{"formula": "clean β-Ga2O3(010) surface", "case": "surface Ga atom (bonded to 3 O, and to Cl of the adsorbate; 0.2 Å below the adsorbate-free surface's top heavy atom) beside intact adsorbed HfCl4, coverage 0.73 per nm²", "xc": "PBEsol ΔSCF on r²SCAN+rVV10 geometries", "remark": "its lab check passed, but had no case like this; the surface is metastable, as it has a lower form; at best metastable, as a reacted form is lower; a bond of the surface opens", "core-level Ga 2p3/2 binding-energy shift (relative to the substrate's own line) [eV]": 0.26}